crystal  symmetry  theory  Fermi-level DOS projected onto Ti 3d orbitals (per eV per Ti atom)  Fermi-level DOS projected onto Fe 3d orbitals (per eV per Fe atom)  Fermi-level DOS projected onto Pt 5d orbitals (per eV per Pt atom)
TiFe2Pt3  No. 47  DFT-r2SCAN  0.73  0.51  0.19